1. indium antimonide InSb, +1.6% [111] uniaxial strain: LDA calculated band gap 0.00 eV [measured: unstrained InSb (zincblende, F-43m): band gap 0.17 eV (300 K)]
2. indium titanium molybdenum oxide In2TiMoO6 (P4/mmm), using the Li2TiMoO6 cell parameters: revPBE calculated band gap 0.00 eV
3. nickel titanium tin oxide Ni4TiSnO8 (F-43m): HSE06 (remark: not the ground state) calculated band gap 2.76 eV
4. GeSi2 (P3m1): PBEsol calculated band gap 0.47 eV